First-principles data

crystal, symmetry, system, method, remark, work function [eV]
RhSbS3, -, "Ni on the Rh site (NiRh) in a sheet, substituted fraction x = 1/8", optB86b-vdW, -, 5.3
LaIr4Ge6, I-42m, "(001) surface plane, 4.5 Å thick layer", MVS, doubtful, 5.0